DFT results

- PdPt$_{2}$Ag$_{6}$ (space group C2/m): DFT (r2SCAN) zz component of the Pt electric-field-gradient tensor in its principal axis system 2.91 ×10²¹ V/m², EFG asymmetry parameter η at the Pt site 0.87